Calculated properties

compound; case; functional; remark; ionization energy shift with respect to the bare film (referenced to the bulk band edge, average of both faces) [eV]
a free-standing (100) film of 6 cation layers cut from non-polar orthorhombic (Pbcn) ZrO2; indexed on a 5.0 × 5.6 × 5.2 Å cell, with 1 HF taken up on each face per 29 Å² cell; r2SCAN+rVV10; "not checked against measurements; the Pbcn crystal isn't quite a minimum; the bare film is only metastable; sensitive to the arrangement of H"; 0.57
free-standing HfO2 slab (parent phase: polar orthorhombic Pca21, orientation: (011), cation layers: 8); polarization along c, 2 OH⁻ adsorbed on the positive surface and 2 H⁺ on the negative surface per 37 Å² cell; one-shot HSE06 on r2SCAN+rVV10 orbitals and geometries; "not checked against measurements; the bare film is only metastable; it may have no barrier to the lower form; sensitive to the arrangement of H; only metastable"; -0.57